Simulation summary

CSi₆Sn [No. 1], neutral C monovacancy, supercell size: 32 atoms, reference: pure elements by LDA (remark: doubtful: it includes the strain energy of another functional's geometry) → formation enthalpy -0.73 eV
AlMg₂NaS₂Se₂ [No. 42] by MACE-MPA-0 (machine-learned potential) → vt (polycrystal) 2.300 km/s, Debye temperature (elastic) 263.1 K
Mn2HfSnO6 [R3], Ga substituting for Mn (6-fold site), 1 in 8 by r2SCAN → a-axis lattice constant 5.365 Å, c lattice constant 14.29 Å, average distance from the dopant site to its 6 nearest neighbors 2.045 Å, ΔV_atom/V_atom 0.180 %
YAu3Ga2 [C2/m], (100) surface, 22.9 Å film by r2SCAN → DOS within ~0.2 eV of EF 0.343 states/eV per atom
Nb4Sn3 [I4/mmm] by PBEsol → DOS within ~0.2 eV of EF 0.643 states/eV per atom, shear modulus (VRH average) 75.63 GPa, VRH Young's modulus 194.0 GPa, elastic constant C11 225.5 GPa, elastic constant C12 115.8 GPa, elastic constant C13 106.0 GPa
CoRhTi₄ [No. 123], neutral Rh monovacancy, supercell size: 24 atoms, reference: pure elements by LDA (remark: doubtful: it includes the strain energy of another functional's geometry) → formation enthalpy 2.98 eV
Ir3NiB3 [R-3], neutral Ni vacancy, 28-atom cell by r2SCAN → mean radial shift ⟨Δr⟩ of the defect's first neighbours (negative if inward) 0.002 Å, largest displacement of a host atom 0.086 Å
Pt₃Ti₂ [No. 63] by vdW-DF-cx (remark: doubtful: it includes the strain energy of another functional's geometry) → ΔHf -0.96 eV/atom
Co₃Cr [No. 194], neutral Co monovacancy, Co-rich environment, 24 atoms per supercell by PBEsol (remark: doubtful) → formation enthalpy 2.32 eV
Ag₂Al₆Ga [No. 12], neutral O interstitial, supercell size: 27 atoms, reference: pure elements by SevenNet-0 (machine-learned potential) → formation enthalpy -3.23 eV
C₃SiV₄ [No. 194], substitutional Ta impurity at the vanadium site (6-fold site), Ta doping level: 4.17% by HSE06 → DOS within ~0.4 eV of EF 0.450 states/eV per atom
CrNb₃ [No. 225], (110)-oriented surface, 9.0 Å thick by r2SCAN+SOC → γ_surf 2.33 J/m2
Ge₂Li₄N₆Sr₃ [No. 12], substitutional C impurity at the N site (5-fold site), 1 of 18 replaced by PBEsol → theoretical maximum bandgap in the neighbourhood of the Fermi energy 1.770 eV, theoretical energy gap between occupied and unoccupied states 0.213 eV
RuTa₈ [No. 139], (100)-oriented surface, 9.7 Å thick by PBEsol → work function φ 4.02 eV
MoSSe₇W₃ [No. 6] by MS1 → theoretical maximum bandgap in the neighbourhood of the Fermi energy 1.128 eV, theoretical energy gap between occupied and unoccupied states 1.128 eV
CsPSSe₂ [No. 71], (110)-oriented surface, 22.7 Å thick by r2SCAN → electron affinity χ 3.33 eV
Ge₂NdRh₂ [No. 139] by PBEsol (remark: doubtful) → DOS within ~0.2 eV of EF 1.366 states/eV per atom
MgCdS2 [Pna21], (010) surface, 12.2 Å film by PET-OMAD-S (machine-learned potential) → γ_surf 0.48 J/m2
AgGeSc [No. 187], (112̄0)-oriented surface, 10.8 Å thick by HISS → theoretical VBM–CBM gap 0.00 eV
MgSc3Pd2 [P4/mmm], (110) surface, 11.9 Å film by r2SCAN → γ_surf 1.23 J/m2
BiSc₂Se [No. 166], (101̄0)-oriented surface, 4.6 Å thick by r2SCAN → theoretical VBM–CBM gap 0.00 eV
Br₂HK [No. 194], (112̄0)-oriented surface, 5.1 Å thick by PBEsol → ionization potential (IP) 7.12 eV
Br₅Na₃Rb₂ [No. 12] by PBEsol → electron band mass 0.34 mₑ
Ge₄NiPt₅ [No. 38], neutral Pt monovacancy (site 3 of 3), supercell of 30 atoms by EV93 → DOS within ~0.4 eV of EF 0.397 states/eV per atom
Al₂As₅B₄P [No. 8], neutral As monovacancy (site 4 of 5), supercell size: 36 atoms, reference: pure elements by r2SCAN+D3(BJ) → formation enthalpy 2.66 eV
BrCaI₂K [No. 11], (010)-oriented surface, 6.9 Å thick by r2SCAN → ionization potential (IP) 6.29 eV
CoSiY [No. 129], substitutional Sc impurity at the Y site, 1 of 8 replaced by r2SCAN (remark: doubtful: the cells may be in different spin or electronic states, so their differences needn't come from the stated change) → substitution energy -0.10 eV
RuV₅W₄, (101)-cut slab, approximately 9 Å thick, {510} in cubic notation, with tantalum replacing the outermost vanadium by HISS → work function φ 3.84 eV
As₄Hf₂Ni₂Pt₂Ti [No. 6], substitutional Co impurity at the Ni site (9-fold site), 1 of 6 replaced by MACE-MPA-0 (machine-learned potential) → substitution energy -0.02 eV
cubic chromium nitride, (001)-oriented surface, 6.1 Å thick by LDA (remark: not the ground state) → DOS within ~0.2 eV of EF 1.189 states/eV per atom, spin polarization near EF 67.64 %, maximum local spin moment 2.390 Bohr magnetons
CdCN2 [R-3m], Fe substituting for Cd, 1 in 13 by HSE06 (remark: doubtful) → theoretical maximum bandgap in the neighbourhood of the Fermi energy 3.030 eV
SSe₅Ti₂ [No. 6] by LDA → DOS within ~0.4 eV of EF 0.177 states/eV per atom